r²SCAN gives cubic FeTl$_{3}$O$_{6}$ in #206 a maximum on-site magnetic moment of 3.92 Bohr magnetons, a saturation magnetic polarisation J$_{s}$ of 0.00 T and an energy advantage of parallel spin alignment over the best alternative arrangement of -49 meV per magnetic atom. r²SCAN gives ScMnNi4 in F-43m a V/N of 12.7 Å³/atom.